Simulation summary

Within r2SCAN+U, V5O12 (P2_1/c, #14) is found to have a calculated direct band gap of 0.74 eV.

Within r²SCAN, SrMgAg2 (Pmma, #51) is found to have a bulk modulus B_0 of 36 GPa.

4H-BaRuO3 was studied in r²SCAN, where its elongation of the equilibrium crystal shape equals 1.23, its flatness of the equilibrium crystal shape equals 1, its percentage of total facet area from the dominant form in the equilibrium morphology equals 38 %, its weighted surface energy of the Wulff shape equals 1.07 J m⁻², its formation energy of a 5-nanometer particle equals -1.933 eV atom⁻¹ and its sphericity Ψ of the equilibrium particle shape equals 0.96.

Within DD-r2SCANH with spin-orbit coupling, zincblende BeSe is found to have a DD-r²SCANH E_g(min. direct) − E_g(fundamental) of 2.02 eV.

Within r²SCAN, NiZnSb (F-43m, #216) is found to have a formation energy from the elements of -0.24 eV atom⁻¹.

LiCaN (Pnma, #62) was studied in r²SCAN (remark: no self-trapped carrier was found), where its self-trapping energy for holes equals 0.00 eV.

Within r²SCAN, Pd3Al (Pm-3m) is found to have a magnetic moment of 0.00 μ_B/atom.

A (11-20) slab of ZnIn4P4S (R3m, #160) was studied in r²SCAN, where its valence band maximum below the vacuum level equals 5.42 eV.

Within r2SCAN+rVV10, a (100) slab of MgSbS2Cl (C2/m, #12) is found to have a surface formation energy of 0.40 J m⁻².

Within r2SCAN+U, Bi4Cu3V2O14 (P-1, #2) is found to have a magnetic moment of 0.00 μ_B/atom.

Ni6InSi (P4/mmm) was studied in r²SCAN, where its formation energy from the elements equals -0.23 eV atom⁻¹.

When Co2SiO4 (Pnma) is measured, the ordered moment is 3.37 μB (olivine, single crystal, for Co, 2.5 K, Co2 site (x,1/4,z), total moment, single-crystal neutron diffraction). Within r²SCAN, olivine Co2SiO4 (remark: the magnetic order is undecided) is found to have a maximum magnetic moment on an individual atom of 2.58 Bohr magnetons, a magnetic polarization J of 0.00 T and an energy advantage of parallel spin alignment over the best alternative arrangement of -22 meV per magnetic atom.